DFT results

Calculations on GaSc₂AlB₂N₆ [Cm, No. 8] with PET-OMAD-S+D3(BJ) (machine-learned potential) (remark: doubtful: the cell and its end members may not have kept one structure) yield an energy of mixing from GaAl3B2N6 and GaSc3B2N6 in the Cm structure of 14.40 meV/atom.